{"formula": "NZr", "sg": "#225", "case": "Al_N defect, rich limits from the elemental reference phases or the onset of spontaneous vacancy formation, neglecting secondary compound phases", "xc": "r2SCAN meta-GGA", "remark": "not checked against measurements", "E_sol(Al), Zr-rich, μ_Al = E_bulk(Al) [eV]": 4.68, "E_sol(Al), N-rich, μ_Al = E_bulk(Al) [eV]": 6.90}
{"formula": "atomic H adsorbed on α-cristobalite SiO2(101) with 4.9 Si-H per nm²", "case": "coverage 0.61 per nm²", "xc": "RPBE-D3//r2SCAN+rVV10", "remark": "not checked against measurements; at best metastable, as a reacted form is lower in r2SCAN+rVV10", "ΔE_ads (negative means binding) [eV]": -0.04, "energy of adsorption from half an isolated H₂ molecule [eV]": 2.24}
{"formula": "Mo3S3Br", "sg": "R-3", "case": "r2SCAN structure", "xc": "r2SCAN + Boltzmann transport with a constant mean free path", "remark": "this method missed its lab check; a component's sign depends on the scattering that is assumed; the bands' parts of the mean Hall coefficient nearly cancel, so unequal scattering could change even its sign", "295 K ordinary Hall coeff. (low field, B along a, − for electrons, + for holes) [×10⁻¹⁰ m³/C]": 2.42, "ordinary Hall coefficient R0 in the low-field limit (T = 295 K, H ∥ c, negative for electrons) [×10⁻¹⁰ m³/C]": -0.615, "orientation-averaged normal Hall coefficient at 295 K (low field, negative for n-type conduction) [×10⁻¹⁰ m³/C]": 1.41}
{"formula": "the gas-phase dissociation SeCl(NEtMe) → Se(NEtMe) + Cl", "xc": "PBE0-D3(BJ)//ωB97X-D3(BJ)", "remark": "not checked against measurements", "bond cleavage energy at 0 K [eV]": 2.58}
{"formula": "C occupying a Si site at the coincidence-site-lattice Σ5 (310)[001] symmetric tilt boundary in fluorite CoSi₂", "case": "A = 0.89 nm² per solute", "xc": "RPBE", "remark": "not checked against measurements; the host has moments that may be an artifact; the fracture surfaces are metastable", "Δ(2γ_int) per solute atom in the Rice-Wang model, solute at its most stable site on either fracture surface (negative = embrittling) [eV]": -0.30}
{"formula": "Si-Si bond cleavage in Si(SiH₃)F₂-SiH₃ (a cluster model of silicon) by F⁻ in aqueous solution", "case": "associative alternative to the lowest reaction path identified, at 1 M etchant with 3 more explicit waters", "xc": "ωB97M-V/C-PCM//B3LYP-D4", "remark": "this method missed its lab check; rough, as a constrained structure stands in for a saddle", "Gibbs free energy barrier at 25 °C (largest rise from the reactants or any preceding minimum) [kJ/mol]": 54.6}
{"formula": "amorphous InGaZnO4 (cooled at 3 K/ps)", "case": "Zn atom (bonded to 4 O; 3.65 Å from the defect) at an O vacancy holding one H (charge -1; as H on metal; the missing O was bonded to 2 Ga and 1 Zn; nearest metals Zn at 1.4 Å, Ga at 1.4 Å, Ga at 2.0 Å, Zn at 3.4 Å and Zn at 3.7 Å)", "xc": "LAK on r2SCAN geometries", "remark": "such values missed their lab check; a learned potential made the glass; it may ionize in a larger cell; metals trap two of the electrons, and in HSE06 such forms are almost never as stable as charge +1", "⁶⁷Zn quadrupole coupling C_Q (eQV_zz/h) [MHz]": 28.1}
{"formula": "Si₂₇C₁₈O₄₅H₅₄ supercell representing low-k OSG (SiCOH) with 2 terminal methyls per 3 Si", "case": "reaction Si-CH3 + CH3OH → Si-OCH3 + CH4 of one molecule with one Si-CH3 bond, one bond chosen for a low TS, 1.83 Å long, coordination 3 O + 1 C at the attacked Si and 3 H + 1 Si at the leaving C, angles to the bond at that C 111°, 111°, 111°", "xc": "PBE0-D3(BJ) on r2SCAN+rVV10 geometries", "remark": "the same calculation in r2SCAN+rVV10 missed its lab check on reaction energies; the glass is a bond-switching model", "overall reaction energy from the separated molecule and glass to the reacted glass and gaseous by-product (negative if exothermic) [eV]": -1.13}
{"formula": "bond scission of adsorbed CHCCHCCH that gives CHCCHCC* and H* on ruthenium (0001)", "xc": "RPBE//rev-vdW-DF2", "remark": "not checked against measurements", "ΔrE for separately adsorbed species [eV]": 0.11}
{"formula": "AlCpI2 adsorbed on Al-terminated γ-TiAl(110)", "xc": "detailed balance with unit sticking on rev-vdW-DF2", "remark": "this method missed its lab check on binding energies; some starts fell apart, so it may be short-lived", "log10 of the desorption rate constant in s⁻¹ at 200 °C": -2.5, "log10 of the desorption rate constant in s⁻¹ at 300 °C": 1.0, "log10 of the desorption rate constant in s⁻¹ at 400 °C": 3.4}
{"formula": "antiparallel bilayer of SnS2 on H-MoTe2 midway between AbA BaC and AbA CbA stacking", "case": "stacking notation starts at the bottom, capitals mark anions, common in-plane lattice imposed on the layers", "xc": "rev-vdW-DF2", "remark": "not checked against measurements; rough, as the gap is nearly or fully closed; sensitive to the choice of valence shells", "relative stacking energy (AbA BaC set to zero) [meV per unit cell]": 25.63, "interlayer spacing d (between the facing atomic planes) [Å]": 3.279}
{"formula": "reaction Mo(N(CH3)2)* + H* → Mo* + HN(CH3)2* on Mo(111)", "xc": "r2SCAN+rVV10//rev-vdW-DF2", "remark": "this method puts whole depositions too far uphill", "ΔrE for separately adsorbed species [eV]": 0.97}
{"formula": "NiP", "sg": "#61", "xc": "optB88-vdW//rev-vdW-DF2", "remark": "not checked against measurements", "harmonic Gibbs free energy of formation at 200 °C from solid Ni and black phosphorus [eV per atom]": -0.413, "harmonic Gibbs free energy of formation at 300 °C from solid Ni and black phosphorus [eV per atom]": -0.412, "harmonic Gibbs free energy of formation at 400 °C from solid Ni and black phosphorus [eV per atom]": -0.411}
{"formula": "SiH adsorbed on Ni-terminated δ-Ni₂Si(100) (axes b < a < c)", "xc": "rev-vdW-DF2", "d(Si_ads–Ni_surf), shortest [Å]": 2.33, "d_min(Si_ads-Si_surf) [Å]": 2.52, "Si–H bond length in the adsorbate [Å]": 1.49}
{"formula": "the gas-phase silylation Zn(C2H5)2 + Si2H6 → Zn(C2H5)(SiH3) + SiH3CH2CH3", "xc": "PW6B95-D3(BJ)//ωB97X-D3(BJ)", "remark": "not checked against measurements", "activation enthalpy at 298 K relative to the separated reactants on the singlet surface [kJ/mol]": 124.9}
{"formula": "polar orthorhombic (Pca21) Hf0.5Zr0.5O2 with Lu on 6.25% of the cation sites and compensating vacancies on 1.56% of the O sites", "case": "(001) film at -2% biaxial strain, one quasi-random Hf15Zr15Lu2O63 cell, single domain, axis 1 the long one and 3 along the polarization as counted from fluorite", "xc": "r2SCAN+rVV10", "remark": "not checked against measurements", "elastic tensor component C11 [GPa]": 441, "elastic tensor component C22 [GPa]": 398, "elastic tensor component C33 [GPa]": 419, "elastic tensor component C23 [GPa]": 150, "elastic tensor component C13 [GPa]": 143, "elastic tensor component C12 [GPa]": 201}